{"formula": "orthorhombic PbCo(SeO3)2", "sg": "Pna21", "xc": "DFT-HSE06", "calculated minimum direct energy gap [eV]": 4.06, "calculated E_gap with SO coupling [eV]": 3.63}
{"formula": "CuSeS", "sg": "Pmn21", "xc": "DFT-r2SCAN", "ρλ along the worst axis [×10⁻¹⁶ Ω m²]": 15.8}